Calculated properties

With r2SCAN meta-GGA, we obtain for cobalt digermanide (Fm-3m) a spread of the superconducting gap over the Fermi surface in r2SCAN, with any correction for spin-orbit coupling of 62 %, a London penetration depth without defects in r2SCAN, with any correction for spin-orbit coupling of 43 nm, a coherence length without defects in r2SCAN, with any correction for spin-orbit coupling of 304 nm, a product of λ and the phonons' mean square energy in r2SCAN, with any correction for spin-orbit coupling of 200 meV², a logarithmic mean energy of the phonons that couple in r2SCAN, with any correction for spin-orbit coupling of 15.6 meV and a depairing current density without defects of 17.7 MA/cm².